DFT results

PBEsol predicts that zinc blende InP (+0.8% [110] uniaxial strain) has a ΔE vs. the undeformed cell of 0.438 meV atom⁻¹ and an axial stress under uniaxial loading (tensile positive) of 0.690 GPa.
HSE06 predicts that rhombohedral InGa5Sb6 (#146) has a theoretical energy band gap of 0.51 eV.
PBEsol gives orthorhombic CsRbLi2Zn2O4 (#21) (-1% [001] uniaxial strain) a theoretical energy band gap of 2.41 eV.
AM05 predicts that orthorhombic CoAu2CuSn2 (#71) (-0.75% [100] uniaxial strain) (remark: not the ground state) has a density of states within about 0.2 eV of the Fermi energy of 0.635 states/eV per atom, a spin polarization near the Fermi level of -32.97 % and a max. atomic spin moment ms of 0.830 Bohr magnetons.
HSE06 gives tetragonal RbInF2Cl2 (#123) a formation energy per atom of -2.18 eV atom⁻¹.
PBEsol gives rhombohedral CdSnS2 (#166) a volume per atom of 21.7 Å³ per atom.
PET-OMat-S (machine-learned potential) gives orthorhombic HfCoZnIn (#44) a volume per atom of 16.3 Å³ per atom.
PBEsol gives orthorhombic Zr5Si (#65) (constrained to the Ta5Si lattice) a density of states within about 0.2 eV of the Fermi energy of 1.133 states/eV per atom, a direction-averaged Drude plasma frequency of 4.709 eV and a direction-averaged ρλ of 8.303 10⁻¹⁶ Ω m².
r2SCAN predicts that orthorhombic GaAl2NP2 (#44) (P = 1.5 GPa) has a longest center-to-vertex distance in the Al coordination polyhedron of 1.877 Å and a dilatation ΔV/V of -1.317 %.
HSE06 predicts that Sc3GeC (Pm-3m) has a density of states within about 0.4 eV of the Fermi energy of 0.380 states/eV per atom and a maximum phonon frequency at Γ (simulation cell) of 586.4 cm⁻¹.
BLYP predicts that PdPt5 (C2/m) has a volume per atom of 16.6 Å³ per atom.
optB88-vdW gives cubic Rb2MgCdF6 (#225) a theoretical direct gap Eg,dir of 5.249 eV.
PBEsol gives monoclinic ZnCdSi2Ge2O10 (#5) (remark: doubtful: the cell and its end members may not have kept one structure) an energy relative to the composition-weighted average of CdSiGeO5 and ZnSiGeO5 in their C2/c forms of 27.46 meV atom⁻¹.
r2SCAN predicts that trigonal RbGaGeBr6 (#149) has a volume per atom of 35.7 Å³ per atom.
PET-OMat-S (machine-learned potential) predicts that Zr3CoNi2Zn3 (P-62m) has a volume per atom of 15.6 Å³ per atom.
PET-OMat-S (machine-learned potential) predicts that tetragonal Ir4Ga3Ge (#123) has a formation energy per atom of -0.28 eV atom⁻¹.
GW (G₀W₀@HSE06) gives tetragonal YZnPO (#129) a theoretical direct gap Eg,dir of 2.211 eV.
r2SCAN predicts that monoclinic Ag2In2TeSe3 (#5) (remark: without LO-TO splitting) has a highest phonon wavenumber at q = 0 (without LO–TO splitting) of 203 cm⁻¹.
HSE06 predicts that tetragonal CuNb2Sb3 (#115) has a volume per atom of 19.6 Å³ per atom.
HSE06 predicts that tetragonal MgHgZn2S4 (#121) (constrained to the MgHgZn2Se4 lattice) has a theoretical direct gap Eg,dir of 2.137 eV.
r2SCAN predicts that monoclinic Li2CaI4 (#12) (remark: without LO-TO splitting) has a highest phonon wavenumber at q = 0 (without LO–TO splitting) of 311 cm⁻¹.
PET-OMat-S (machine-learned potential) predicts that D019 MoIr3 ((0001) biaxial strain, ε∥ = +1.5%, ε⊥ = 0) has a lowest Γ-point phonon frequency excluding acoustic modes (imaginary reported as negative) of 83.71 cm⁻¹.
TM predicts that Cd3Mg2S4Te (R3m) (remark: doubtful: it includes the strain energy of another functional's geometry) has a formation energy per atom of -0.81 eV atom⁻¹.
r2SCAN gives monoclinic Cs2NaInBr4 (#10) a me* of 0.63 m_e.